Calculations on an O atom (bonded to 1 Ga and 3 Zn at 1.84 to 2.04 Å) in amorphous In-Ga-Zn oxide (In:Ga:Zn = 2:1:2) (defect-free, quenched sample 3) with r²SCAN (remark: such values missed their lab check; a learned potential made the glass; the sign means little, as η is near 1) yield a C_Q (e²qQ/h) of ¹⁷O of 2.16 MHz and an EFG tensor asymmetry of 0.98.
With r²SCAN, we obtain for an O atom (bonded to 1 In and 2 Zn; to 1 In, 1 Ga and 2 Zn without the defect; 3.63 Å from the defect) at an O vacancy (charge 0; the missing O was bonded to 2 Ga and 1 Zn; nearest metals In at 2.1 Å, Zn at 2.1 Å, Ga at 2.2 Å, Ga at 2.9 Å and In at 3.2 Å) in InGaZnO₄ in the amorphous phase (remark: such values missed their lab check; a learned potential made the glass) a C_Q (e²qQ/h) of ¹⁷O of 1.58 MHz and an EFG tensor asymmetry of 0.57.
With r²SCAN with semicore states, we obtain for an O atom (bonded to 4 In at 2.04 to 2.48 Å) in amorphous In2O3 (defect-free, quenched sample 2) (remark: such values missed their lab check; a learned potential made the glass) a C_Q (e²qQ/h) of ¹⁷O of 3.72 MHz.
With HSE06 on r²SCAN geometries, we obtain for an O atom (bonded to 1 In, 1 Ga and 1 Zn at 1.85 to 2.17 Å) in amorphous In-Ga-Zn oxide (In:Ga:Zn = 1:3:2) (defect-free, quenched sample 1) (remark: such values missed their lab check; a learned potential made the glass) a C_Q (e²qQ/h) of ¹⁷O of 6.30 MHz.
Calculations on an O atom (bonded to 3 In and 1 Ga at 1.84 to 2.32 Å) (the higher in coupling of 2 such) in amorphous phase of In-Ga-Zn-O with 10:1:1 cation stoichiometry (undefected host, quenched structure no. 1) with r²SCAN with semicore states (remark: such values missed their lab check; a learned potential made the glass) yield a C_Q (e²qQ/h) of ¹⁷O of -1.85 MHz.
With LAK on r²SCAN geometries, we obtain for an O atom (bonded to 4 In; 2.47 Å from the defect) at interstitial H (charge -1; as H on metal; nearest metals In at 1.8 Å, In at 2.1 Å, Zn at 2.3 Å, In at 3.2 Å and In at 3.3 Å) in amorphous In-Ga-Zn oxide (In:Ga:Zn = 5:1:3) (remark: such values missed their lab check; a learned potential made the glass; usually not the lowest form at this charge; includes a lasting rearrangement of the glass) a C_Q (e²qQ/h) of ¹⁷O of 3.42 MHz.
Calculations on an O atom (bonded to 2 In and 1 Zn at 1.96 to 2.21 Å) in amorphous phase of In-Ga-Zn-O with 2:1:3 cation stoichiometry (undefected host, quenched structure no. 1) with r²SCAN (remark: such values missed their lab check; a learned potential made the glass) yield a C_Q (e²qQ/h) of ¹⁷O of 4.97 MHz and an EFG tensor asymmetry of 0.41.
With LAK on r²SCAN geometries, we obtain for an O atom (bonded to 1 In and 3 Zn; 3.20 Å from the defect) at interstitial H (charge +1; as a hydroxyl; nearest metals Zn at 2.5 Å, In at 2.6 Å, Ga at 2.7 Å, In at 2.8 Å and Zn at 2.9 Å) in amorphous In-Ga-Zn oxide (In:Ga:Zn = 1:1:4) (remark: such values missed their lab check; a learned potential made the glass) a C_Q (e²qQ/h) of ¹⁷O of 2.59 MHz.
Calculations on an O atom (bonded to 1 In, 1 Ga and 2 Zn; 3.77 Å from the defect) at interstitial H (charge +1; as a hydroxyl; nearest metals Zn at 2.3 Å, Zn at 2.4 Å, Zn at 2.4 Å, In at 2.5 Å and Ga at 3.0 Å) in amorphous phase of In-Ga-Zn-O with 4:2:3 cation stoichiometry with r²SCAN (remark: such values missed their lab check; a learned potential made the glass) yield a C_Q (e²qQ/h) of ¹⁷O of -2.23 MHz and an EFG tensor asymmetry of 0.75.
With r²SCAN, we obtain for an O atom (bonded to 2 In and 1 Ga; 3.17 Å from the defect) at an O vacancy holding one H (charge +1; as H on metal; the missing O was bonded to 3 In; nearest metals In at 2.0 Å, In at 2.0 Å, In at 2.2 Å, Ga at 3.5 Å and Zn at 3.7 Å) in amorphous phase of In-Ga-Zn-O with 3:1:2 cation stoichiometry (remark: such values missed their lab check; a learned potential made the glass) a C_Q (e²qQ/h) of ¹⁷O of 4.82 MHz and an EFG tensor asymmetry of 0.56.
Calculations on an O atom (bonded to 2 Ga and 1 Zn; 3.59 Å from the defect) at interstitial H (charge +1; as a hydroxyl; nearest metals Ga at 2.3 Å, Zn at 2.3 Å, Ga at 2.4 Å, Ga at 2.6 Å and Zn at 2.8 Å) in a-GaZnO (Ga:Zn = 1:1) with r²SCAN (remark: such values missed their lab check; a learned potential made the glass) yield a C_Q (e²qQ/h) of ¹⁷O of 5.84 MHz and an EFG tensor asymmetry of 0.32.
With LAK on r²SCAN geometries, we obtain for an O atom (neighbours Ga at 1.83 Å (which has 4 O), Zn at 1.94 Å (4 O), In at 2.10 Å (5 O); 3.05 Å from the defect) at an O vacancy (charge +2; the missing O was bonded to 1 In, 2 Ga and 1 Zn; nearest metals Ga at 2.1 Å, Ga at 2.2 Å, In at 2.7 Å, Ga at 3.0 Å and Zn at 3.1 Å) in amorphous phase of In-Ga-Zn-O with 2:1:1 cation stoichiometry (remark: such values missed their lab check; a learned potential made the glass; includes a lasting rearrangement of the glass; the sign means little, as η is near 1) a C_Q (e²qQ/h) of ¹⁷O of 3.66 MHz and an EFG tensor asymmetry of 0.98.
Calculations on an O atom (bonded to 2 In and 1 Ga; to 3 In and 1 Ga without the defect; 2.12 Å from the defect) at an O vacancy (charge +2; the missing O was bonded to 2 In and 1 Ga; nearest metals In at 2.1 Å, In at 2.7 Å, Ga at 3.0 Å, Ga at 3.1 Å and Ga at 3.2 Å) in amorphous In-Ga oxide (In:Ga = 1:1) with r²SCAN (remark: such values missed their lab check; a learned potential made the glass; includes a lasting rearrangement of the glass) yield a C_Q (e²qQ/h) of ¹⁷O of 4.73 MHz and an EFG tensor asymmetry of 0.37.
Calculations on an O atom (bonded to 2 In and 2 Zn at 1.94 to 2.19 Å) in amorphous In-Zn oxide (In:Zn = 5:1) (defect-free, quenched sample 1) with r²SCAN with semicore states (remark: such values missed their lab check; a learned potential made the glass) yield a C_Q (e²qQ/h) of ¹⁷O of -1.48 MHz.
With r²SCAN, we obtain for an O atom (bonded to 4 Zn; 2.76 Å from the defect) at an O vacancy holding two H (charge 0; as two H on metals; the missing O was bonded to 2 Ga and 1 Zn; nearest metals Ga at 1.7 Å, Zn at 1.9 Å, Ga at 2.9 Å, Zn at 3.4 Å and Zn at 3.6 Å) in a-GaZnO (Ga:Zn = 1:5) (remark: such values missed their lab check; a learned potential made the glass; includes a lasting rearrangement of the glass) a C_Q (e²qQ/h) of ¹⁷O of 2.77 MHz and an EFG tensor asymmetry of 0.78.
Calculations on an O atom (bonded to 1 In and 3 Zn; 2.48 Å from the defect) at interstitial H (charge -1; as H on metal; nearest metals Zn at 1.7 Å, Zn at 1.9 Å, Zn at 2.3 Å, Zn at 2.6 Å and Zn at 3.1 Å) in a-InZnO (In:Zn = 1:5) with r²SCAN (remark: such values missed their lab check; a learned potential made the glass; usually not the lowest form at this charge) yield a C_Q (e²qQ/h) of ¹⁷O of 2.59 MHz and an EFG tensor asymmetry of 0.77.
With HSE06 on r²SCAN geometries, we obtain for an O atom (bonded to 2 In and 2 Ga; 3.96 Å from the defect) at interstitial H (charge -1; as H on metal; nearest metals Ga at 1.7 Å, Zn at 1.8 Å, Zn at 2.7 Å, Ga at 3.0 Å and Ga at 3.1 Å) in amorphous In-Ga-Zn oxide (In:Ga:Zn = 2:2:1) (remark: such values missed their lab check; a learned potential made the glass; usually not the lowest form at this charge) a C_Q (e²qQ/h) of ¹⁷O of -2.39 MHz.
With r²SCAN, we obtain for an O atom (bonded to 3 Ga at 1.85 to 1.91 Å) in Ga₂O₃ in the amorphous phase (undefected host, quenched structure no. 2) (remark: such values missed their lab check; a learned potential made the glass) a C_Q (e²qQ/h) of ¹⁷O of 5.36 MHz and an EFG tensor asymmetry of 0.36.
Calculations on an O atom (bonded to 1 Ga and 2 Zn; 2.73 Å from the defect) at an O vacancy holding one H (charge -1; as H on metal; the missing O was bonded to 1 Ga and 3 Zn; nearest metals Ga at 1.8 Å, Zn at 1.9 Å, Zn at 2.2 Å, Zn at 2.6 Å and Zn at 3.3 Å) in amorphous phase of In-Ga-Zn-O with 1:3:6 cation stoichiometry with r²SCAN (remark: such values missed their lab check; a learned potential made the glass; metals trap two of the electrons, and in HSE06 such forms are almost never as stable as charge +1) yield a C_Q (e²qQ/h) of ¹⁷O of 4.56 MHz and an EFG tensor asymmetry of 0.81.
With r²SCAN, we obtain for an O atom (bonded to 3 In and 1 Zn at 2.06 to 2.39 Å) in amorphous In-Ga-Zn oxide (In:Ga:Zn = 4:1:1) (defect-free, quenched sample 2) (remark: such values missed their lab check; a learned potential made the glass) a C_Q (e²qQ/h) of ¹⁷O of 3.07 MHz and an EFG tensor asymmetry of 0.34.
Calculations on an O atom (bonded to 1 Ga and 2 Zn at 1.81 to 1.95 Å) (the lower in coupling of 2 such) in a-GaZnO (Ga:Zn = 1:2) (undefected host, quenched structure no. 1) with HSE06 on r²SCAN geometries (remark: such values missed their lab check; a learned potential made the glass; the sign means little, as η is near 1) yield a C_Q (e²qQ/h) of ¹⁷O of 4.28 MHz.
Calculations on an O atom (bonded to 2 In and 2 Zn at 1.91 to 2.28 Å) in amorphous phase of In-Ga-Zn-O with 1:1:2 cation stoichiometry (undefected host, quenched structure no. 3) with LAK on r²SCAN geometries (remark: such values missed their lab check; a learned potential made the glass) yield a C_Q (e²qQ/h) of ¹⁷O of -2.54 MHz.
With HSE06 on r²SCAN geometries, we obtain for an O atom (bonded to 3 Ga; 2.30 Å from the defect) at interstitial H (charge -1; as a hydroxyl; nearest metals Ga at 2.4 Å, In at 2.5 Å, Ga at 3.0 Å, In at 3.3 Å and Ga at 3.3 Å) in amorphous phase of In-Ga-Zn-O with 1:2:1 cation stoichiometry (remark: such values missed their lab check; a learned potential made the glass; metals trap two of the electrons, and in HSE06 such forms are almost never as stable as charge +1; includes a lasting rearrangement of the glass) a C_Q (e²qQ/h) of ¹⁷O of 6.27 MHz.
With HSE06 on r²SCAN geometries, we obtain for an O atom (bonded to 3 In and 1 Zn; 3.36 Å from the defect) at an O vacancy holding two H (charge +2; as one H on metal and a hydroxyl; the missing O was bonded to 2 In and 2 Zn; nearest metals In at 2.0 Å, Zn at 2.2 Å, In at 2.4 Å, Zn at 2.7 Å and Zn at 3.1 Å) in amorphous phase of In-Ga-Zn-O with 3:1:1 cation stoichiometry (remark: such values missed their lab check; a learned potential made the glass; the sign means little, as η is near 1) a C_Q (e²qQ/h) of ¹⁷O of -2.32 MHz.
With r²SCAN, we obtain for an O atom (bonded to 1 In, 1 Ga and 2 Zn; 3.04 Å from the defect) at an O vacancy (charge +2; the missing O was bonded to 3 In and 1 Zn; nearest metals In at 2.4 Å, In at 2.5 Å, Zn at 2.7 Å, In at 2.9 Å and Zn at 3.1 Å) in amorphous phase of In-Ga-Zn-O with 5:1:6 cation stoichiometry (remark: such values missed their lab check; a learned potential made the glass) a C_Q (e²qQ/h) of ¹⁷O of 4.51 MHz and an EFG tensor asymmetry of 0.23.
With LAK on r²SCAN geometries, we obtain for an O atom (bonded to 2 In and 1 Ga; 2.66 Å from the defect) at an O vacancy holding one H (charge +1; as H on metal; the missing O was bonded to 2 In and 2 Ga; nearest metals Ga at 2.0 Å, In at 2.1 Å, Ga at 2.3 Å, In at 2.7 Å and Ga at 3.3 Å) in amorphous In-Ga oxide (In:Ga = 3:1) (remark: such values missed their lab check; a learned potential made the glass) a C_Q (e²qQ/h) of ¹⁷O of 4.03 MHz.